Calculated properties

As on In's site in free-standing monolayer InSe / rev-vdW-DF2 (remark: its spin or shape changed in this method; not checked against measurements) / ΔHf for q = 0 with solid As and solid In as reservoirs 1.82 eV
Re on Mo's site beside O on S's site in free-standing monolayer 2H-MoS2 / r2SCAN+rVV10 (remark: not checked against measurements) / formation energy when neutral (from hcp Re, O2 gas, bcc Mo and α-S) 0.71 eV
Sb adsorbed on free-standing monolayer 1T-SnS2 / hybrid DFT (HSE06) (remark: depends on the cell's size; not checked against measurements) / charge-neutral formation energy relative to the elemental solid of Sb 1.89 eV
N-site Cu substitutional in a freestanding hexagonal BN sheet / rev-vdW-DF2 (remark: a lower bound, as the guest's own compounds aren't counted; not checked against measurements) / formation energy of the neutral defect under B-rich conditions, with μ_Cu referenced to fcc Cu 5.88 eV / formation energy of the neutral defect under N-rich conditions, with μ_Cu referenced to fcc Cu 8.43 eV
free-standing 2H-WS2 monolayer with Ag at the W site / rev-vdW-DF2 (remark: a lower bound, as the guest's own compounds aren't counted; not checked against measurements) / formation energy of the neutral defect under W-rich conditions, with μ_Ag referenced to fcc Ag 6.39 eV / formation energy of the neutral defect under S-rich conditions, with μ_Ag referenced to fcc Ag 3.90 eV
an adatom of Y on free-standing monolayer 2H-MoTe2 / r2SCAN+rVV10 (remark: not checked against measurements) / formation energy of the neutral defect relative to hcp Y 2.28 eV
vanadium on W's site in free-standing monolayer WSSe (Janus 2H) / rev-vdW-DF2 (remark: not checked against measurements) / formation energy of the neutral defect, referenced to bcc V and bcc W -0.06 eV
an adatom of Ti on free-standing monolayer 1T-PtSe2 / rev-vdW-DF2 (remark: the same atoms are lower as another defect; not checked against measurements) / formation energy of the neutral defect relative to hcp Ti -0.04 eV